Computed values

Compound  Symmetry  Functional  Result
trigonal Cu3Hg2Zn  P-3m1, no. 164  PET-OMat-S (machine-learned potential)  atomic volume 16 Å³ per atom
ZnGa2SnN4  I-42m  HSE  computed energy band gap 1.9 eV